DFT results

## BaO₅Se₂ (C2/c)
DFT (LDA) results
computed lowest direct band-gap energy E_dir: 3.299 eV